DFT results

When the (110) surface of VIr2Zn (P4/mmm, #123) (thickness t = 3.9 Å) is calculated with DFT (r2SCAN), the electronic density of states near the Fermi level (within about 0.2 eV) is 0.703 states/eV per atom.
When a free-standing 2D crystal of Ni5SnSe2 (I4/mmm, #139) (1 ML) is calculated with rVV10, the electronic density of states near the Fermi level (within about 0.2 eV) is 0.666 states/eV per atom.
We ran r2SCAN+rVV10 on the (101) surface of Co4Pt5Cu (P4/mmm, #123) (thickness t = 10.6 Å) and found that its electronic density of states near the Fermi level (within about 0.2 eV) is 0.688 states/eV per atom, its spin polarisation in the vicinity of the Fermi level is -47.17 % and its maximum spin magnetic moment on a single atom is 2.245 μB.
We ran HISS on the (100) surface of Au5Ag2Cu (I4/mmm, #139) (thickness t = 8.0 Å) and found that its electronic density of states near the Fermi level (within about 0.2 eV) is 0.238 states/eV per atom.
When Co2ZnAl3 (P4/mmm, #123) is calculated with DFT-PBEsol, the electronic density of states near the Fermi level (within about 0.2 eV) is 0.481 states/eV per atom, the spin polarisation in the vicinity of the Fermi level is 19.52 %, the modulus of rigidity (Hill average) is 53.95 GPa, the modulus of elasticity (Hill average) is 142.7 GPa, the C11 is 193.5 GPa and the C12 is 115.3 GPa.
We ran hybrid DFT (HSE06) on a (0001) film of NbNi3 (about 13 Å thick, with Ti for the outermost Nb) and found that its electronic density of states near the Fermi level (within about 0.2 eV) is 0.175 states/eV per atom.
When Zr2Nb2C3 (R-3m, #166) is calculated with DFT (LDA), the electronic density of states near the Fermi level (within about 0.2 eV) is 0.589 states/eV per atom.
When the (110) surface of WRuGe2 (Fm-3m, #225) (thickness t = 6.5 Å) is calculated with hybrid DFT (HSE06), the electronic density of states near the Fermi level (within about 0.2 eV) is 0.697 states/eV per atom.
We ran WC on the (11-20) surface of SrAu2Cu (R-3m, #166) (thickness t = 11.1 Å) and found that its electronic density of states near the Fermi level (within about 0.2 eV) is 0.297 states/eV per atom.
We ran DFT-PBEsol on the (10-10) surface of Ir2B3 (P63/mmc) (8.0 Å film) and found that its electronic density of states near the Fermi level (within about 0.2 eV) is 0.250 states/eV per atom.
We ran DFT-PBEsol on Nb2RhAu2 (Immm, #71) and found that its electronic density of states near the Fermi level (within about 0.2 eV) is 0.689 states/eV per atom.
We ran hybrid DFT (HSE06) on the (11-20) surface of BaYPt2P2 (P-3m1) (8.2 Å film) (remark: doubtful) and found that its electronic density of states near the Fermi level (within about 0.2 eV) is 0.478 states/eV per atom.